DFT results

ScMg2As2 (P-3m1) by SG4 -> density of states within about 0.2 eV of the Fermi level 0.434 states/eV per atom
Sn4ZnAlIn4Mg2 (I222), -1.5% (010) biaxial strain by DFT (r2SCAN) -> density of states within about 0.4 eV of the Fermi level 0.340 states/eV per atom, mean in-plane stress, positive in tension -1.579 GPa
ReNi5Al (P4/mmm) by PET-OMat-S (machine-learned potential) -> bulk modulus 171 GPa
AlZn3Ba4 (Pmm2) by WC (remark: doubtful: it includes the strain energy of another functional's geometry) -> energy of formation -0.12 eV/atom
Sc2Bi2Sb2Te9 (Cm) by rev-vdW-DF2 -> mean electron mass 0.96 m_e
RuV7 (Im-3m) by DFT (LDA) -> volume 12.6 Å³/atom
In3Cu (P6_3/mmc) by LAK -> density of states within about 0.2 eV of the Fermi level 0.379 states/eV per atom
Pb3SnZn2Rh8Fe2 (I4/mmm), uniaxial strain ε = -0.8% along [001] by hybrid DFT (HSE06) -> calculated band gap 0.00 eV
C11H15AgCl2N2O2 (P1) by r2SCAN+D3(BJ)-ATM -> energy of formation -0.25 eV/atom
stannite-type ZnCu2SiTe4, uniaxial strain ε = +1.5% along [110] by optB88-vdW -> calculated smallest direct gap 0.214 eV; vs experiment: unstrained ZnCu2SiTe4 (stannite, I-42m): band gap = 1.47 eV (300 K, direct)
Al2In2STe3 (P3m1), +2% (0001) biaxial strain by r2SCAN+D3(BJ) -> volume 32.0 Å³/atom
V2La5O12 (C2/m), NM calculation by DFT (r2SCAN) -> calculated band gap 0.00 eV
Si4H8N2S2 (C2/c) by rVV10 -> lowest optical phonon at the zone centre (negative if imaginary) 29.47 cm⁻¹
TiO2(B) (C2/m), shear strain of +6.75% between the [001] and [010] directions by DFT (LDA) -> mean electron mass 1.96 m_e; vs experiment: unstrained TiO2 (anatase, I41/amd): electron mass = 1 m_e (approximate)
NiRu2Mo (P4/mmm) by MACE-MPA-0 (machine-learned potential) -> lowest optical phonon at the zone centre (negative if imaginary) 92.87 cm⁻¹
VWS4 (Cm) by r2SCAN+D3(BJ) -> energy of formation -1.01 eV/atom